{"formula": "GeSi2O6", "sg": "C2", "xc": "r²SCAN", "high-frequency dielectric constant ε_∞": 2.54, "min ω_opt(Γ) [cm-1]": 64, "max. Gamma-point phonon frequency (incl. LO/TO splitting) [cm-1]": 1196}
{"formula": "Au3InBi2", "sg": "P3m1", "xc": "r²SCAN", "mean atomic volume [Å3/atom]": 25}
{"formula": "BiSb2Te", "sg": "R-3m", "xc": "r²SCAN", "E_f [eV atom⁻¹]": 0.1}
{"formula": "NiCr2Se3S", "sg": "Cm", "xc": "r²SCAN", "m_e* [m_0]": 1.35}
{"formula": "CsLuCdTe3", "sg": "Cmcm", "xc": "HSE", "computed E_gap [eV]": 2.2}
{"formula": "HfGe", "sg": "Cmcm", "xc": "r²SCAN", "volumetric mass density [g/cm³]": 11.54, "E_compound − E_competing phases [meV per atom]": 21, "E_coh [eV atom⁻¹]": 5.83, "DOS at the Fermi level [per eV per atom]": 0.30}
{"formula": "Rh2AlGe2", "sg": "P-3m1", "xc": "GGA-PBEsol", "net magnetic moment μ [μB per atom]": 0.0}
{"formula": "Tm2Cd4Zn3", "sg": "C2/m", "xc": "r²SCAN", "E_compound − E_competing phases [meV per atom]": 4}